First-principles data

PBEsol on r²SCAN geometries predicts that the recoil ejection of F from the surface of clean Si(100)-p(2×2) buckled-dimer surface after addition of 3.4 F atoms per nm² (kick along the outward normal to the F atom, which has 1 F-Si bond to the surface and is outermost, 1.18 nm² cell at 0 K) (remark: the same calculation in r2SCAN missed its lab check on differences between elements' cohesive energies) has a rigid dissociation energy for loss of neutral F (no atoms relaxed) of 6.11 eV.